First-principles data

NbIrZn (space group Cmcm)
functional: DFT-r2SCAN
C<sub>abs</sub>/V of a small sphere in water (400–700 nm): 11 μm²/μm³
C<sub>abs</sub>/V of a small sphere in water (700–1350 nm): 4.8 μm²/μm³

CaZn<sub>5</sub>Zr<sub>4</sub> (space group P4/mmm, no. 123)
functional: DFT-r2SCAN
Ca-site V<sub>zz</sub>: -2.65 ×10²¹ V/m²
asymmetry parameter of the electric field gradient at Ca: 0.00
Ca NQCC (absolute value): 2.61 MHz
highest NQR transition frequency for Ca: 0.560 MHz

InIrRuTi (space group F-43m, no. 216)
functional: DFT-HSE06
calculated VBM–CBM gap: 0.24 eV

BiCaO<sub>4</sub>Tl (space group Imma, no. 74)
functional: DFT-r2SCAN
E_above_hull: 103 meV atom⁻¹
cohesive energy per atom: 4.13 eV per atom
D<sub>calc</sub>: 7.40 g/cm3
ΔH<sub>f</sub> (incl. SOC): -1.496 eV per atom

La4Bi2SbAs (space group P2/m)
functional: r²SCAN+rVV10
⟨V<sub>Bader</sub>⟩(La): 24.5 Å³
⟨V<sub>Bader</sub>⟩(Bi): 46.2 Å³
⟨V<sub>Bader</sub>⟩(Sb): 44.1 Å³
⟨V<sub>Bader</sub>⟩(As): 38.9 Å³

NaLiCO<sub>3</sub> (sodium lithium carbonate) (space group P-62m, no. 189)
functional: DFT-r2SCAN
calculated VBM–CBM gap: 5.04 eV

AgI<sub>2</sub>Rb (space group Cmcm, no. 63)
functional: r²SCAN+rVV10
mean atomic volume: 39.8 Å³/atom

TaRh2Cu (space group P4/mmm)
functional: DFT-r2SCAN
interband imaginary permittivity ε″ at 3 eV: 34
interband imaginary permittivity ε″ at 5 eV: 10

AlMnNd<sub>3</sub>S<sub>7</sub> (space group P6<sub>3</sub>, no. 173)
functional: r²SCAN shifted to the HSE06 gap
refractive index for 589 nm light polarised normal to the c axis: 2.60
n (E ∥ c, λ = 589 nm): 2.63

Li<sub>2</sub>Cr<sub>2</sub>O<sub>7</sub>·2H<sub>2</sub>O (space group C2/c, no. 15)
functional: DFT-r2SCAN
Cr 3d PDOS per atom integrated over occupied states: 3.9
barycentre of the filled part of the Cr 3d band referenced to the valence band edge E<sub>v</sub>: -3.49 eV
O 2p PDOS per atom integrated over occupied states: 4.8
barycentre of the filled part of the O 2p band referenced to the valence band edge E<sub>v</sub>: -2.21 eV
H 1s PDOS per atom integrated over occupied states: 0.3
barycentre of the filled part of the H 1s band referenced to the valence band edge E<sub>v</sub>: -6.20 eV

CoCr<sub>2</sub>Ru (space group Pmmm, no. 47)
functional: DFT-r2SCAN
Re ε<sub>r</sub> at 633 nm wavelength: 4.4
ε″(633 nm): 33

AuBiCa<sub>4</sub>O (space group I4mm, no. 107)
functional: r²SCAN+rVV10
O 2p PDOS per atom integrated over occupied states: 5.4
mean energy of the filled oxygen 2p states measured from the Fermi level: -4.50 eV

KYbAsS4 (space group P21/m)
functional: r²SCAN+rVV10
absolute local spin moment on Yb including SOC: 0.15 Bohr magnetons

CoNi<sub>4</sub>V<sub>3</sub> (space group I4/mmm, no. 139)
functional: DFT-r2SCAN
d<sub>NN</sub>(Ni–Ni): 2.47 Å
nearest-neighbour V–Co distance: 2.47 Å
d<sub>NN</sub>(V–V): 2.47 Å

AsNiSr (space group P6<sub>3</sub>/mmc, no. 194)
functional: DFT-r2SCAN
nearest-neighbour Ni–As distance: 2.35 Å
nearest-neighbour Sr–Ni distance: 3.26 Å

C<sub>7</sub>Nb<sub>10</sub> (space group C2/m, no. 12)
functional: DFT-r2SCAN
nearest-neighbour Nb–C distance: 2.11 Å

Eu<sub>4</sub>PdPt<sub>3</sub> (space group Pmm2, no. 25)
functional: DFT-r2SCAN
Eu 5d PDOS per atom integrated over occupied states: 1.5
mean energy of the filled europium 5d states measured from the Fermi level: -2.53 eV
Eu 4f PDOS per atom integrated over occupied states: 6.8
mean energy of the filled europium 4f states measured from the Fermi level: -0.28 eV
Pd 4d PDOS per atom integrated over occupied states: 9.3
mean energy of the filled palladium 4d states measured from the Fermi level: -2.77 eV

Al<sub>2</sub>S<sub>5</sub>Zn<sub>2</sub> (space group P2<sub>1</sub>, no. 4)
functional: DFT-r2SCAN
m<sub>e</sub>*: 0.30 m₀

CMg<sub>23</sub>Y<sub>6</sub> (space group Fm-3m, no. 225)
functional: DFT-r2SCAN
remark: metallic, and in good metals electrons carry most of the heat
K/μ: 1.67
v<sub>l</sub>: 5.54 km/s
shear-wave speed c<sub>s</sub>: 3.20 km/s
average sound speed v<sub>avg</sub>: 3.55 km/s
Debye temperature: 367 K
κ<sub>ph</sub>,min: 0.80 W m⁻¹ K⁻¹

C22H18CuEr2N2O18 (space group P-1, no. 2)
functional: r²SCAN+rVV10
mean atomic volume: 9.9 Å³/atom

C5H9BCl3CuNO3 (space group Cc)
functional: r²SCAN+rVV10
nearest-neighbour H–O distance: 0.97 Å
nearest-neighbour N–H distance: 1.03 Å
nearest-neighbour H–C distance: 1.08 Å
nearest-neighbour B–O distance: 1.35 Å
d<sub>NN</sub>(C–C): 1.38 Å
nearest-neighbour Cu–O distance: 1.98 Å

Be<sub>17</sub>Hf<sub>2</sub> (space group P6<sub>3</sub>/mmc, no. 194)
functional: DFT-r2SCAN
Re ε<sub>r</sub> at 633 nm wavelength: 1.9
ε″(633 nm): 20

Ag<sub>4</sub>AlCa<sub>2</sub>Ga<sub>3</sub> (space group P-4m2, no. 115)
functional: DFT-r2SCAN
unscreened Drude plasma frequency ħω_p: 6.33 eV
minimum unscreened plasma energy over polarizations: 5.82 eV
lowest plasmon excitation energy: 11.18 eV
−Re(ε)/Im(ε) at a wavelength of 633 nm: 1.3
solar absorptance of an opaque sample: 25 %
visible light transmittance of a 10 nm film: 36 %

MoPtRhV (space group Pmmm, no. 47)
functional: DFT-r2SCAN
L* value: 85
a* value: 1
CIE b*: 1
C*: 1

AlS<sub>5</sub>Sr<sub>2</sub>Ti (space group Cmc2<sub>1</sub>, no. 36)
functional: DFT-r2SCAN
elastic stiffness constant C<sub>11</sub>: 124 GPa
elastic stiffness constant C<sub>12</sub>: 30.2 GPa
elastic stiffness constant C<sub>13</sub>: 34.3 GPa
elastic stiffness constant C<sub>22</sub>: 76.0 GPa
elastic stiffness constant C<sub>23</sub>: 40.0 GPa
elastic stiffness constant C<sub>33</sub>: 74.7 GPa

CoIrSc<sub>2</sub> (space group P4/mmm, no. 123)
functional: DFT-r2SCAN
reflectance at a wavelength of 450 nm: 45 %
reflectance at a wavelength of 550 nm: 42 %
reflectance at a wavelength of 633 nm: 47 %
reflectance at a wavelength of 650 nm: 47 %

HfRhCuSn (space group F-43m)
functional: DFT-r2SCAN
interband imaginary permittivity ε″ at 0.5 eV: 0.01
interband imaginary permittivity ε″ at 0.75 eV: 0.03
interband imaginary permittivity ε″ at 1 eV: 3.2
interband imaginary permittivity ε″ at 1.25 eV: 33
interband imaginary permittivity ε″ at 1.5 eV: 49
interband imaginary permittivity ε″ at 2 eV: 16

Cl<sub>6</sub>Cu<sub>2</sub>InK (space group R-3, no. 148)
functional: r²SCAN+rVV10
nearest-neighbour Cu–Cl distance: 2.22 Å
nearest-neighbour In–Cl distance: 2.54 Å
nearest-neighbour K–Cl distance: 3.04 Å

CaLaY<sub>2</sub> (space group R-3m, no. 166)
functional: DFT-r2SCAN
reflectance at a wavelength of 450 nm: 63 %
reflectance at a wavelength of 550 nm: 61 %
reflectance at a wavelength of 633 nm: 63 %
reflectance at a wavelength of 650 nm: 63 %

Na2La(CO3)(PO4) (space group P21/m)
functional: DFT-r2SCAN
P 3p PDOS per atom integrated over occupied states: 1.0
barycentre of the filled part of the P 3p band referenced to the valence band edge E<sub>v</sub>: -5.41 eV
O 2p PDOS per atom integrated over occupied states: 4.9
barycentre of the filled part of the O 2p band referenced to the valence band edge E<sub>v</sub>: -2.95 eV

K3YI6 (space group R-3)
functional: r²SCAN+rVV10
formation enthalpy: -1.64 eV per atom

AuCu<sub>4</sub>Zn<sub>8</sub> (space group I4/mmm, no. 139)
functional: DFT-r2SCAN
copper 3d density of states at the Fermi energy per eV per copper atom: 0.047
gold 5d density of states at the Fermi energy per eV per gold atom: 0.041
zinc 3d density of states at the Fermi energy per eV per zinc atom: 0.004